First-principles data

We ran r2SCAN meta-GGA on orthorhombic WAsBi [Pmn21, orthorhombic] (remark: doubtful: it includes the strain energy of another functional's geometry) and found that its formation energy is 0.43 eV/atom.
We ran MS2 on tetragonal ordered Sc0.5In0.5N [P4/mmm, tetragonal] (remark: doubtful: it includes the strain energy of another functional's geometry) and found that its formation energy is -0.88 eV/atom.
We ran PBE+U on monoclinic Zn2Gd2O5 [C2/c, monoclinic] and found that its formation energy is -2.78 eV/atom.
When orthorhombic PbCaO2 [Pmma, orthorhombic] is calculated with DFT (PBE) (remark: doubtful: it includes the strain energy of another functional's geometry), the formation energy is -1.88 eV/atom.
We ran DFT (PBEsol) on monoclinic Al2B2N3P [Cm, monoclinic] and found that its formation energy is -0.59 eV/atom.
When orthorhombic InCa2Sb [Amm2, orthorhombic] is calculated with PET-OMAD-S (machine-learned potential), the formation energy is -0.72 eV/atom.
When BaSrTiO4 [I4mm] is calculated with r2SCAN meta-GGA, the formation energy is -3.31 eV/atom. In the lab, BaSrTiO4 (phase not stated) shows a formation enthalpy of -2276.1 kJ/mol.
We ran PBE+D3(BJ) on trigonal ordered Mg0.25Zn0.75S0.5Se0.5 [P3m1, trigonal] (remark: doubtful: it includes the strain energy of another functional's geometry) and found that its formation energy is -0.91 eV/atom.